transition state for hydrolysis of the Zr-O bond of the Zr(OH)3-OZr(OH)3 cluster model of ZrO2 in water, 1 further explicit water, in pure water, hydrolysis; at this point: Zr-O breaks; ωB97M-V/SMD//B3LYP-D4; Wiberg bond order (WBO) of the zirconium–oxygen bond to the leaving group 0.06; IAO charge on the central Zr atom 1.83 e; IAO-derived partial atomic charge on the O being displaced -0.85 e
TS4 for the aqueous cleavage of the Zr-O bond in the Zr(OH)3-OZr(OH)3 cluster model of ZrO2 by HF2⁻, 2 further explicit waters, etchant at 1 mol/L, a path on which the metal first binds the new group; at this point: Zr-O breaks; ωB97M-V/SMD//B3LYP-D4; Wiberg bond order (WBO) of the zirconium–oxygen bond to the leaving group 0.06; IAO charge on the central Zr atom 1.84 e; IAO-derived partial atomic charge on the O being displaced -0.88 e
the second transition state in the aqueous cleavage of the Zr-O bond of Zr(OH)3-OZr(OH)3 (a cluster model of ZrO2) by acetic acid, 3 further explicit waters, etchant at 1 mol/L, a path on which the metal first binds the new group; at this point: H transfer; ωB97M-V/SMD//B3LYP-D4; Wiberg bond order (WBO) of the zirconium–oxygen bond to the leaving group 0.26; IAO charge on the central Zr atom 1.72 e; IAO-derived partial atomic charge on the O being displaced -0.76 e